r2SCAN+D3(BJ) run on trigonal HfZrTi2S8 in P3m1 finished: lattice parameter along the a axis = 3.538 Å, c = 23.07 Å, ρ = 4.130 g cm⁻³, mean nearest-neighbor separation = 2.488 Å, shortest bond length from S to its first coordination sphere = 2.448 Å, longest S–neighbour distance in the first coordination sphere = 2.535 Å
r2SCAN meta-GGA run on In2GaAlO6 in P-6m2, +0.8% biaxial strain in the (0001) plane finished: lattice parameter along the a axis = 3.319 Å, c = 11.89 Å, ρ = 6.184 g cm⁻³, mean nearest-neighbor separation = 1.964 Å, shortest bond length from In to its first coordination sphere = 2.189 Å, longest In–neighbour distance in the first coordination sphere = 2.190 Å
r2SCAN meta-GGA run on monoclinic PbSnSSe in P2/m, (010) in-plane biaxial strain of +1.6% finished: lattice parameter along the a axis = 7.466 Å, b-axis length = 4.192 Å, c = 7.468 Å, ρ = 6.585 g cm⁻³, mean nearest-neighbor separation = 2.990 Å, shortest bond length from S to its first coordination sphere = 2.974 Å
DFT (PBEsol) run on monoclinic BaCa4Te5 in C2/m, (001) in-plane biaxial strain of -3% finished: lattice parameter along the a axis = 14.62 Å, b-axis length = 4.404 Å, c = 11.38 Å, ρ = 4.870 g cm⁻³, mean nearest-neighbor separation = 3.118 Å, shortest bond length from Ba to its first coordination sphere = 3.314 Å